First-principles data

Compound, Space group, System, Theory, Remark, Result, observed
4H-SiC, P6₃mc, -, DFT-PBE, -, static relative permittivity 11, "static permittivity = 9.7 (4H, 300 K)"
InB3N2As2, R3m, at 4 GPa, DFT-PBEsol, -, unit-cell parameter a 3.231 Å; c-axis lattice parameter 31.75 Å; calculated density 5.641 g/cm^3; mean NN distance 1.758 Å; shortest As–X distance (X in the first shell) 1.996 Å; longest As–X distance (X = first-shell neighbor) 2.039 Å, -
hexagonal Fe₂CoNi, P6̄m2, +2% biaxial strain in the (11-20) plane, PET-OMat-S (machine-learned potential), doubtful, average volume per atom 11 Å3/atom, -
SiGe, R-3m, +2% uniaxial strain along [11-20], DFT-PBEsol, -, average volume per atom 22 Å3/atom, -
cubic SrEu₃O₄, Pm3̄m, -, DFT-PBEsol, -, largest on-site spin moment 6.734 μ_B, -
monoclinic Hf₂Zr₂AuCu, C2/m, -3% biaxial strain in the (010) plane, DFT-PBEsol, -, longest Zr–X distance (X = first-shell neighbor) 3.313 Å; strain component in the direction normal to (010) 3.272 %, -
orthorhombic La₂NiO₄, Fmmm, -, DFT (LDA), -, net magnetic moment μ 0.0 μ_B/atom, -
rhombohedral TlScTe₂, R3̄m, -, DFT-PBE, -, average volume per atom 32 Å3/atom, -